| formula | symmetry | case | functional | minimum optical phonon frequency ω_min at the Γ point (imaginary modes negative) [cm-1] |
|---|---|---|---|---|
| Sn3SiGe4 | P3m1 | -1% biaxial strain in the (11-20) plane | PBE | 29.30 |
| CdI2-type MgBr2 | P-3m1 | +0.5% biaxial strain in the (0001) plane | PET-MAD-S 1.6+D3(BJ) (machine-learned potential) | 98.34 |
| NbP | I41md | biaxially strained by -3% in the (001) plane, cell otherwise fixed | PET-MAD-S 1.6 (machine-learned potential) | 187.1 |
| MoReS4 | - | sheet, +1.6% biaxial strain in its plane | PBE | 120.1 |
| HfV3O8 | C222 | - | PET-OMat-S (machine-learned potential) | -772.4 |
| L21 LuCu2In | - | - | PBEsol | 117.4 |
| AlCl3 | - | sheet, +3% equibiaxial in-plane strain | r2SCAN | 101.2 |
| 1T-SnSe2 | P-3m1 | -2% uniaxial strain along [1-100] | rev-vdW-DF2 | 118.6 |
| ordered SnS0.5Te0.5 | P4/mmm | - | PBE | -112.8 |
| Ba3HfTi2O9 | Cmm2 | - | SevenNet-0+D3(BJ) (machine-learned potential) | 85.57 |
| BaZn2B2 | I4/mmm | - | PET-OMat-S (machine-learned potential) | 92.88 |
| PbTiO3 | Amm2 | ε_biax = +0.75% in the (001) plane | SevenNet-l3i5 (machine-learned potential) | 53.41 |